DFT results

H2 adsorbed on a full inhibitor layer of acetylacetone (enol) (bound by Hacac → C5H7O2* + ½ H2; 2.5 per nm²) on Ru(0001) (clean surface) (1.57 nm² surface unit cell, gas-phase pressure of 10 Pa) was studied in transition-state theory on rev-vdW-DF2//r²SCAN+rVV10 (remark: r2SCAN+rVV10 missed its lab check on layers' densities and losses; the adsorbed molecule has a nearly broken bond), where its base-10 logarithm of the equilibrium fractional coverage of the intact adsorbate at 250 °C, without reactions equals -7.5.

Within transition-state theory on r²SCAN+rVV10, tricarbonyl(1,3-cyclohexadiene)ruthenium adsorbed on a full inhibitor layer of acetic acid (bound by AcOH → C2H3O2* + ½ H2; 5.6 per nm²) on bare TiN(100) surface (1.78 nm² surface unit cell, gas-phase pressure of 10 Pa) (remark: not checked against measurements; its electronic state is in doubt; with estimated vibrations) is found to have a base-10 logarithm of the equilibrium fractional coverage of the intact adsorbate at 250 °C, without reactions of -10.8.

Within transition-state theory on optB88-vdW//r²SCAN+rVV10, methoxo(methyl)bis(methylcyclopentadienyl)hafnium adsorbed on a full inhibitor layer of bis(dimethylamino)dimethylsilane (bound by SiMe2(NMe2)2 → SiC4H12N* + C2H6N*; 1.3 per nm²) on W(110) (clean surface) (1.48 nm² surface unit cell, gas-phase pressure of 10 Pa) (remark: not checked against measurements; with estimated vibrations) is found to have a base-10 logarithm of the equilibrium fractional coverage of the intact adsorbate at 250 °C, without reactions of -6.5.

Thiophene adsorbed on methylated amorphous SiO2 (a model of SiOCH), with 2.8 Si-CH3 and 1.4 OH per nm² (1.45 nm² cell, gas at 10 Pa) was studied in transition-state theory on rev-vdW-DF2//r²SCAN+rVV10 (remark: not checked against measurements; one patch of a glass that a learned potential made; the slab may have a lower form), where its base-10 logarithm of the equilibrium fractional coverage of the intact adsorbate at 250 °C, without reactions equals -7.6.

Mo(CO)6 adsorbed on a full inhibitor layer of methanesulfonic acid (bound by MeSO3H + NH2* → CH3SO3* + NH3; 3.4 per nm²), less one molecule per cell, on a-Si3N4 slab terminated by NH2 (4.3 nm⁻²) and NH (4.3 nm⁻²) (1.16 nm² surface unit cell, gas-phase pressure of 10 Pa) was studied in transition-state theory on rev-vdW-DF2//r²SCAN+rVV10 (remark: not checked against measurements; one patch of a glass that a learned potential made; the slab has a lower form; with estimated vibrations), where its base-10 logarithm of the equilibrium fractional coverage of the intact adsorbate at 250 °C, without reactions equals -7.7.

HfI4 adsorbed on a full inhibitor layer of bis(dimethylamino)dimethylsilane (bound by SiMe2(NMe2)2 + H* → SiC4H12N* + C2H7N; 1.7 per nm²), less one molecule per cell, on amorphous HfO2 film surface with an areal OH density of 6.7/nm² (1.19 nm² surface unit cell, gas-phase pressure of 10 Pa) was studied in transition-state theory on rev-vdW-DF2//r²SCAN+rVV10 (remark: not checked against measurements; one patch of a glass that a learned potential made; with estimated vibrations), where its base-10 logarithm of the equilibrium fractional coverage of the intact adsorbate at 250 °C, without reactions equals -5.7.

Within transition-state theory on r²SCAN+rVV10, (cyclopentadienyl)tris(dimethylamido)hafnium adsorbed on a full inhibitor layer of pyrrole (bound by pyrrole → C4H4N* + ½ H2; 4.0 per nm²) on Cu(111) (clean surface) (1.48 nm² surface unit cell, gas-phase pressure of 10 Pa) (remark: not checked against measurements; with estimated vibrations) is found to have a base-10 logarithm of the equilibrium fractional coverage of the intact adsorbate at 250 °C, without reactions of -7.3.

Tetrakis(dimethylamido)molybdenum adsorbed on a full inhibitor layer of acetylacetone (enol) (bound by Hacac + OH* → C5H7O2* + H2O; 3.6 per nm²) on amorphous Al2O3 film surface with an areal OH density of 7.2/nm² (1.11 nm² surface unit cell, gas-phase pressure of 10 Pa) was studied in transition-state theory on r²SCAN+rVV10 (remark: not checked against measurements; one patch of a glass that a learned potential made; the slab has a lower form; with estimated vibrations), where its base-10 logarithm of the equilibrium fractional coverage of the intact adsorbate at 250 °C, without reactions equals -9.5.